orthorhombic CaNiSi$_{2}$ (Cmcm), (110) surface plane, Ca-terminated, with Si beneath
functional: r2SCAN
outward displacement of the outermost Ca atoms relative to the slab centre: -0.09 angstrom